r²SCAN run on (110) tetragonal V5Ge2B surface in I4/mcm, No. 140 finished: r2SCAN molecular adsorption energy of NH3 = -1.43 eV
r²SCAN run on (021) orthorhombic Bi2La surface in Cmcm, No. 63 finished: r2SCAN molecular adsorption energy of NH3 = -0.86 eV
r²SCAN run on Mo2As3P in Cm, (20-1) surface finished: r2SCAN molecular adsorption energy of NH3 = -0.76 eV
r²SCAN run on (201) orthorhombic Th4Si3S surface in Cmmm, No. 65 finished: r2SCAN molecular adsorption energy of NH3 = -1.05 eV
r²SCAN run on (10-10) AlV2C MAX phase surface in P63/mmc, No. 194 finished: r2SCAN molecular adsorption energy of NH3 = -1.02 eV
r²SCAN run on (001) tetragonal Hf2SiAs3 surface in P-4m2, No. 115 finished: r2SCAN molecular adsorption energy of NH3 = -0.65 eV
r²SCAN run on (11-20) rhombohedral GaNi3Sc4 surface in R-3m, No. 166 finished: r2SCAN molecular adsorption energy of NH3 = -1.03 eV
r²SCAN run on (110) cubic InMoZr2 surface in Fm-3m, No. 225 finished: r2SCAN molecular adsorption energy of NH3 = -1.19 eV
r²SCAN run on (001) orthorhombic AuNi3La4 surface in Pmm2, No. 25 finished: r2SCAN molecular adsorption energy of NH3 = -0.64 eV
r²SCAN run on Hf2CBi in P63/mmc, (11-20) surface finished: r2SCAN molecular adsorption energy of NH3 = -1.33 eV
r²SCAN run on PrCoB in P4/nmm, (100) surface finished: r2SCAN molecular adsorption energy of NH3 = -0.98 eV
r²SCAN run on LaZn3Ge in Cmcm, (010) surface finished: r2SCAN molecular adsorption energy of NH3 = -0.76 eV